HSE06 on r²SCAN geometries run on a-InGaZnO₄ cooled at a rate of 3 × 10¹² K/s, H atom (neighbours Ga at 1.64 Å (which has 4 O), Zn at 1.84 Å (4 O); nearest O at 2.45 and 2.48 Å) at interstitial H (charge -1; as H on metal; nearest metals Ga at 1.6 Å, Zn at 1.8 Å, Zn at 2.5 Å, Ga at 2.6 Å and Zn at 2.7 Å) (remark: such values missed their lab check, which had only other elements; a learned potential made the glass; usually not the lowest form at this charge) finished: ²H quadrupole coupling constant C_Q = 0.055 MHz, quadrupole asymmetry parameter η = 0.53